{"formula": "Be1 Hg1 Te4 Zn2", "sg": "#115", "xc": "DFT (PBEsol)", "Debye temperature from elastic wave velocities [K]": 209.6}
{"formula": "Mo2 Zn1", "sg": "#164", "xc": "DFT (PBEsol)", "Debye temperature from elastic wave velocities [K]": 366.8}